formula  space group  method  remark  alloy formation enthalpy from the P-1 parent compounds HfS2Br2 and HfS2Cl2 [meV atom⁻¹]
BrCl3Hf2S4  No. 1  r2SCAN meta-GGA  doubtful: it includes the strain energy of another functional's geometry  1.876